Zr2Si (space group I4/mcm), 0.2 at.% excess Zr by RPBE + dilute-defect thermodynamics (remark: the same calculation in r2SCAN missed its lab check on diffusion in compounds) => effective Ea of diffusion by the Zr vacancy mechanism at 300 °C, basal plane, sum of formation and migration energies 6.09 eV
ZrSi2 (space group Cmcm), 0.2 at.% excess Zr by PBEsol + dilute-defect thermodynamics (remark: the same calculation in r2SCAN missed its lab check on diffusion in compounds; a lower path may exist) => apparent activation energy for diffusion parallel to c by the Zr vacancy mechanism at 300 °C, formation and migration energies combined 8.70 eV, effective Ea of diffusion by the divacancy mechanism at 300 °C, c direction, sum of formation and migration energies 5.98 eV, Ea,eff for Zr_i-mediated diffusion along [001] at 300 °C (formation + migration) 4.63 eV
ZrAl (space group Cmcm), 0.2 at.% excess Al by PBEsol + dilute-defect thermodynamics (remark: the same calculation in r2SCAN missed its lab check on diffusion in compounds) => effective activation energy for diffusion via Zr vacancies along the b axis at 300 °C (formation + migration) 4.24 eV, Q_eff for Al interstitial-mediated diffusion, ∥ b, 300 °C (E_f + Em) 3.46 eV, Q_eff for Zr interstitial-mediated diffusion, ∥ b, 300 °C (E_f + Em) 5.00 eV